formula  space group  functional  formation energy per atom [eV per atom]
Al3 In4 N7  R3m, No. 160  GGA-PBEsol  -0.35
Cd3 Cl3 Sb1  Pm-3m, No. 221  SCAN  -0.79
As2 Ta3  P4/m, No. 83  SevenNet-l3i5 (machine-learned potential)  -0.40
F6 Hg1 Mo1  R-3m, No. 166  rev-vdW-DF2  -2.22